First-principles data

compound & symmetry & method & result \\
\hline
K3PtH5 & P4/mbm & r2SCAN & average Bader volume per K atom 21.8 Å^3; average Bader volume per Pt atom 30.6 Å^3; average Bader volume per H atom 11.8 Å^3 \\
calcium lanthanum gold telluride (CaLaAuTe$_{3}$) & P2$_{1}$/m, No. 11 & r²SCAN+rVV10 & average Bader volume per Ca atom 15.3 Å^3; average Bader volume per La atom 22.6 Å^3; average Bader volume per Au atom 24.8 Å^3; average Bader volume per Te atom 42.3 Å^3 \\
neodymium magnesium nickel hydride (NdMgNi$_{4}$H$_{4}$) & Pmn2$_{1}$, No. 31 & r2SCAN & average Bader volume per Nd atom 17.8 Å^3; average Bader volume per Mg atom 6.0 Å^3; average Bader volume per Ni atom 14.1 Å^3; average Bader volume per H atom 5.0 Å^3 \\
silver palladium platinum oxide (AgPdPtO$_{4}$) & Imma, No. 74 & r2SCAN & average Bader volume per Ag atom 19.9 Å^3; average Bader volume per Pd atom 13.7 Å^3; average Bader volume per Pt atom 13.0 Å^3; average Bader volume per O atom 10.9 Å^3 \\
C$_{12}$H$_{17}$N$_{3}$O$_{2}$S & P$\bar{1}$, No. 2 & r²SCAN+rVV10 & average Bader volume per C atom 8.3 Å^3; average Bader volume per H atom 6.2 Å^3; average Bader volume per O atom 15.7 Å^3; average Bader volume per N atom 16.8 Å^3; average Bader volume per S atom 26.0 Å^3 \\
Ag$_{3}$ZnGa$_{3}$ intermetallic & P6$_{3}$/m, No. 176 & r2SCAN & average Bader volume per Ag atom 17.9 Å^3; average Bader volume per Zn atom 14.3 Å^3; average Bader volume per Ga atom 16.4 Å^3 \\
SrLa$_{2}$Ir$_{9}$ intermetallic & R$\bar{3}$m, No. 166 & r2SCAN & average Bader volume per Sr atom 15.8 Å^3; average Bader volume per La atom 19.2 Å^3; average Bader volume per Ir atom 18.7 Å^3 \\
Er(NO$_{3}$)$_{3}$ & P2$_{1}$/c, No. 14 & r²SCAN+rVV10 & average Bader volume per Er atom 12.0 Å^3; average Bader volume per N atom 5.6 Å^3; average Bader volume per O atom 13.9 Å^3 \\